When the point defect $\mathrm{Ga_{Si}}$ in triclinic Y$_6$Si$_2$SbTe$_3$ in P$\bar{1}$ (substitution level 1/6) is calculated with r2SCAN, the substitution energy is 0.77 eV.
When the point defect $\mathrm{In_{Sn}}$ in rhombohedral ordered CaSn$_{0.75}$Ge$_{0.25}$N$_2$ in R$\bar{3}$m (substitution level 1/6) is calculated with HSE06 (remark: doubtful: it includes the strain energy of another functional's geometry), the substitution energy is 1.73 eV.
When the point defect $\mathrm{Cl_{Se}}$ in triclinic CdAl$_2$S$_3$Se in P1 (substitution level 1/5) is calculated with r2SCAN, the substitution energy is 1.33 eV.
We ran PBEsol on the point defect $\mathrm{Gd_{Nb}}$ in cubic perovskite BaNbO$_3$ in Pm$\bar{3}$m (substitution level 1/7) (remark: doubtful) and found that its substitution energy is -1.38 eV.
We ran r2SCAN on the point defect $\mathrm{Sb_{Pb}}$ in triclinic HPb$_2$PF$_{10}$ in P$\bar{1}$ (substitution level 1/4) (remark: doubtful: it includes the strain energy of another functional's geometry) and found that its substitution energy is 2.94 eV.
We ran WC on the point defect $\mathrm{Te_{Se}}$ in monoclinic Ag$_2$HgSiS$_2$Se$_2$ in C2 (substitution level 1/8) (remark: doubtful: it includes the strain energy of another functional's geometry) and found that its substitution energy is 0.50 eV.
We ran vdW-DF-cx on S substituting for N (next to 1 Cr, 1 Ti and 4 W) in TiWCr2N2 in P4mm (1 in 8) (remark: doubtful: it includes the strain energy of another functional's geometry) and found that its substitution energy is 4.17 eV.
We ran PBEsol on the point defect $\mathrm{Sb_{As}}$ in orthorhombic Ga$_4$N$_2$PAs in Amm2 (substitution level 1/6) and found that its substitution energy is 1.58 eV.
We ran HSE06 on the point defect $\mathrm{Ag_{Mg}}$ in AlB2-type magnesium diboride in P6/mmm (substitution level 1/24) (remark: doubtful: it includes the strain energy of another functional's geometry) and found that its substitution energy is 2.11 eV.
When the point defect $\mathrm{H_{O}}$ in tetragonal La$_2$BiO$_2$ in I4/mmm (substitution level 1/10) is calculated with LDA (remark: doubtful: it includes the strain energy of another functional's geometry), the substitution energy is 4.46 eV.
When the point defect $\mathrm{C_{P}}$ in tetragonal LaCo$_2$SiP in I4mm (substitution level 1/5) is calculated with PBEsol, the substitution energy is 2.91 eV.
We ran r2SCAN on Pt substituting for Zn in Ba2ZnO3 in C2/c (1 in 4) and found that its substitution energy is 3.42 eV.
We ran PBEsol on the point defect $\mathrm{Ta_{Lu}}$ in tetragonal LuCo$_2$Ge$_2$ in I4/mmm (substitution level 1/5) and found that its substitution energy is 2.47 eV.
When the point defect $\mathrm{Bi_{Sn}}$ in trigonal Y$_3$RhPd$_2$Sn$_3$ in P31m (substitution level 1/9) is calculated with PBEsol, the substitution energy is 0.53 eV.
We ran PBEsol on P substituting for Se in Bi3SeS3 in P21/m (1 in 4) (remark: doubtful) and found that its substitution energy is 0.51 eV.
When the point defect $\mathrm{Pb_{Mo}}$ (next to 8 Mo) in cubic ordered W$_{0.375}$Mo$_{0.625}$ in Im$\bar{3}$m (substitution level 1/20) is calculated with r2SCAN+rVV10, the substitution energy is 2.17 eV.